First-principles data

1. SrHfO3 (space group No. 167), neutral O vacancy (V_{O}), 30-atom supercell, elemental reference states: HSE06 (remark: doubtful: it includes the strain energy of another functional's geometry) E_form 6.70 eV